Simulation summary

[r2SCAN] RhZr3Hf2 in #166: D(E) averaged from about 0.4 eV below to about 0.4 eV above E_F = 1.086 states/eV per atom
[r2SCAN] In3Hf in #139: density = 9.860 g/cm3, mean nearest-neighbour distance = 3.049 Å, a-axis length = 4.312 Å, unit-cell parameter c = 18.95 Å, average distance from Hf to its 12 nearest neighbors = 3.152 Å
[LDA] BaGe2 in #164: D(E) averaged from about 0.4 eV below to about 0.4 eV above E_F = 0.194 states/eV per atom
[r2SCAN] A15 Mo3Pt in Pm-3n: E_form = -0.11 eV per atom
[mBEEF] GaAlTiCd in #47, (1,1) superlattice: D(E) averaged from about 0.4 eV below to about 0.4 eV above E_F = 0.364 states/eV per atom
[r2SCAN] Ga4Co2Mg2SrBa in #123, (1,1) superlattice: single-crystal elastic constant C33 = 150.0 GPa, single-crystal elastic constant C44 = 22.73 GPa, polycrystalline Poisson's ratio ν (Hill average) = 0.241, longitudinal sound speed in the polycrystalline material = 4.701 km s⁻¹, isotropic aggregate V_S = 2.745 km s⁻¹, Debye temperature Θ_D from the average sound velocity = 328.3 K
[PBEsol] YS2 in Immm: E_form = -1.78 eV per atom
[rev-vdW-DF2] Ta2S in P4/nmm: D(E) averaged from about 0.4 eV below to about 0.4 eV above E_F = 0.511 states/eV per atom
[PET-OMat-S (machine-learned potential)] ZnRu4V2Si in #123, (1,1) superlattice: E_form = -0.44 eV per atom
[MS-B86bl] AuAgC2O6 in #155, (2,2) superlattice: theoretical bandgap = 0.00 eV
[HSE06] YNiPtB2C in Cmme, 1 + 1 superlattice: E_form = -0.62 eV per atom
[PET-OMat-S (machine-learned potential)] Ta2Nb5V5 in P2/c, 2 + 2 superlattice: K_0 = 171 GPa
[PET-OMat-S (machine-learned potential)] A15 NiV3: atomic volume = 12.7 Å3/atom
[MACE-MPA-0 (machine-learned potential)] MoReB2 in #119, (1,1) superlattice: isotropic shear modulus μ (Hill approximation) = 162.6 GPa, Hill-averaged Young's modulus = 430.6 GPa, frequency of the highest optical mode at Γ in the computed cell = 598.7 cm-1, polycrystalline Poisson's ratio ν (Hill average) = 0.324, longitudinal sound speed in the polycrystalline material = 7.108 km s⁻¹, isotropic aggregate V_S = 3.629 km s⁻¹
[LDA] Al4RhPd in #123, (1,1) superlattice: D(E) averaged from about 0.4 eV below to about 0.4 eV above E_F = 0.448 states/eV per atom
[RPA@PBEsol] AlFe2Ti in #123 (remark: doubtful: it includes the strain energy of another functional's geometry): E_form = -0.33 eV per atom